{"formula": "Ti-Nb compound TiNb₇", "sg": "I4/mmm", "xc": "DFT (r2SCAN)", "interband ε2 (3 eV)": 18, "interband ε2 (5 eV)": 17}